{"compound": "(101) face of low cristobalite (SiO2), starting from 4.9 F nm⁻², following replacement of 3.7 O nm⁻² at a ratio of 2 F per O", "system": "A = 1.63 nm² per surface cell", "method": "r2SCAN+rVV10", "E_VBM − E_vac for the upper half of the slab [eV]": -9.64, "LUMO level of the upper half of the slab relative to vacuum [eV]": -2.38}
{"compound": "4H-SiC(0001), with one H on each top Si atom, after replacing 9.2 H per nm² by F", "system": "A = 0.98 nm² per surface cell", "method": "r2SCAN+rVV10", "remark": "a rebuilt layer, which a real surface needn't reach; on the hexagonally stacked one of this polytype's two terraces; this method missed its lab check on level shifts", "E_VBM − E_vac for the upper half of the slab [eV]": -8.10, "LUMO level of the upper half of the slab relative to vacuum [eV]": -5.30}
{"compound": "rearranged configuration of the OH-covered amorphous Al2O3 surface after exchange of 3.6 OH groups per nm² for Cl", "system": "A = 1.11 nm² per surface cell", "method": "r2SCAN+rVV10", "remark": "a rebuilt layer, which a real surface needn't reach; one patch of a glass that a learned potential made", "E_VBM − E_vac for the upper half of the slab [eV]": -7.63, "LUMO level of the upper half of the slab relative to vacuum [eV]": -3.29}
{"compound": "initially bare wurtzite ZnO(10-10), after adsorbing 6.0 HCl per nm²", "system": "1.34 nm² cell", "method": "r2SCAN+rVV10", "E_VBM − E_vac for the upper half of the slab [eV]": -7.70, "LUMO level of the upper half of the slab relative to vacuum [eV]": -5.98}
{"compound": "initially clean rutile TiO2(110) with 5.2 adsorbed HCl molecules per nm²", "system": "A = 1.15 nm² per surface cell", "method": "HSE06//r2SCAN+rVV10", "remark": "a rebuilt layer, which a real surface needn't reach; sensitive to the slab's thickness", "E_VBM − E_vac for the upper half of the slab [eV]": -8.18, "LUMO level of the upper half of the slab relative to vacuum [eV]": -5.12}
{"compound": "Si0.5Ge0.5(100)-(2×1), one H per dimer atom, with 1.6 H per nm² then replaced by I", "system": "A = 1.23 nm² per surface cell", "method": "HSE06//r2SCAN+rVV10", "remark": "one random arrangement of the alloy; r2SCAN+rVV10 missed its lab check on level shifts", "E_VBM − E_vac for the upper half of the slab [eV]": -5.78, "LUMO level of the upper half of the slab relative to vacuum [eV]": -3.96}
{"compound": "rearranged bare (010)-oriented beta-Ga2O3 surface that has adsorbed 7.3 × 10¹⁴ HBr molecules/cm²", "system": "A = 1.37 nm² per surface cell", "method": "r2SCAN+rVV10", "remark": "a rebuilt layer, which a real surface needn't reach", "E_VBM − E_vac for the upper half of the slab [eV]": -7.47, "LUMO level of the upper half of the slab relative to vacuum [eV]": -4.49}
{"compound": "initially bare amorphous InGaZnO4, after adsorbing 7.7 HF per nm²", "system": "1.16 nm² cell", "method": "r2SCAN+rVV10", "remark": "a rebuilt layer, which a real surface needn't reach; one patch of a glass that a learned potential made", "E_VBM − E_vac for the upper half of the slab [eV]": -7.13, "LUMO level of the upper half of the slab relative to vacuum [eV]": -4.83}
{"compound": "hydroxylated (111) surface of bixbyite In2O3 with 3.4 bridging OH groups per nm², following adsorption of 4.5 HCl per nm²", "system": "A = 1.78 nm² per surface cell", "method": "HSE06//r2SCAN+rVV10", "remark": "a rebuilt layer, which a real surface needn't reach", "E_VBM − E_vac for the upper half of the slab [eV]": -8.12, "LUMO level of the upper half of the slab relative to vacuum [eV]": -4.39}
{"compound": "HF-adsorbed GaN(10-10) (surface density 6.1 HF nm⁻², no preadsorbed species)", "system": "A = 0.99 nm² per surface cell", "method": "r2SCAN+rVV10", "E_VBM − E_vac for the upper half of the slab [eV]": -8.17, "LUMO level of the upper half of the slab relative to vacuum [eV]": -4.51}
{"compound": "HF-adsorbed AlN(10-10) (surface density 6.5 HF nm⁻², no preadsorbed species)", "system": "A = 0.93 nm² per surface cell", "method": "r2SCAN+rVV10", "E_VBM − E_vac for the upper half of the slab [eV]": -8.55, "LUMO level of the upper half of the slab relative to vacuum [eV]": -3.00}
{"compound": "aminated monoclinic HfO2(001), with 3.8 bridging NH2 and 3.8 bridging OH per nm², after replacing 2.8 NH2 per nm² by F", "system": "A = 1.05 nm² per surface cell", "method": "r2SCAN+rVV10", "remark": "the starting surface has a lower form", "E_VBM − E_vac for the upper half of the slab [eV]": -7.03, "LUMO level of the upper half of the slab relative to vacuum [eV]": -2.72}
{"compound": "reconstructed, F-bearing fluorinated monoclinic ZrO2(-111) surface with 4.5 HF adsorbed per nm²", "system": "A = 1.33 nm² per surface cell", "method": "r2SCAN+rVV10", "remark": "a rebuilt layer, which a real surface needn't reach", "E_VBM − E_vac for the upper half of the slab [eV]": -9.11, "LUMO level of the upper half of the slab relative to vacuum [eV]": -4.71}
{"compound": "β-Si3N4(10-10) after adsorption of 9.1 chlorine atoms per nm² on the clean surface", "system": "A = 1.32 nm² per surface cell", "method": "r2SCAN+rVV10", "remark": "a rebuilt layer, which a real surface needn't reach", "E_VBM − E_vac for the upper half of the slab [eV]": -5.60, "LUMO level of the upper half of the slab relative to vacuum [eV]": -2.67}
{"compound": "initially pristine α-MoO3(010) with HF adsorbed at 1.5 nm⁻²", "system": "A = 1.29 nm² per surface cell", "method": "HSE06//r2SCAN+rVV10", "remark": "the slab may be too thin", "E_VBM − E_vac for the upper half of the slab [eV]": -9.62, "LUMO level of the upper half of the slab relative to vacuum [eV]": -6.34}
{"compound": "rearranged OH-terminated amorphous Ta2O5 after adsorption of 0.8 HF/nm²", "system": "A = 1.27 nm² per surface cell", "method": "HSE06//r2SCAN+rVV10", "remark": "one patch of a glass that a learned potential made", "E_VBM − E_vac for the upper half of the slab [eV]": -8.04, "LUMO level of the upper half of the slab relative to vacuum [eV]": -3.10}
{"compound": "H-covered InP(110) at a coverage of 5.4 H atoms/nm², starting from the clean surface", "system": "A = 1.47 nm² per surface cell", "method": "HSE06//r2SCAN+rVV10", "remark": "r2SCAN+rVV10 missed its lab check on level shifts", "E_VBM − E_vac for the upper half of the slab [eV]": -5.22, "LUMO level of the upper half of the slab relative to vacuum [eV]": -3.36}
{"compound": "rearranged hydroxyl-terminated (OH) hexagonal La2O3(0001) slab in which Br atoms replace 0.8 OH groups per nm²", "system": "A = 1.20 nm² per surface cell", "method": "r2SCAN+rVV10", "E_VBM − E_vac for the upper half of the slab [eV]": -5.08, "LUMO level of the upper half of the slab relative to vacuum [eV]": -1.01}
{"compound": "silicon (111), monolayer hydrogen-terminated (one H per top Si atom), after 7.8 H per nm² are replaced by fluorine", "system": "A = 1.15 nm² per surface cell", "method": "r2SCAN+rVV10", "remark": "this method missed its lab check on level shifts", "E_VBM − E_vac for the upper half of the slab [eV]": -6.68, "LUMO level of the upper half of the slab relative to vacuum [eV]": -5.52}
{"compound": "HF-adsorbed GaAs(110) (surface density 2.2 HF nm⁻², no preadsorbed species)", "system": "A = 1.35 nm² per surface cell", "method": "r2SCAN+rVV10", "remark": "this method missed its lab check on level shifts", "E_VBM − E_vac for the upper half of the slab [eV]": -5.76, "LUMO level of the upper half of the slab relative to vacuum [eV]": -4.35}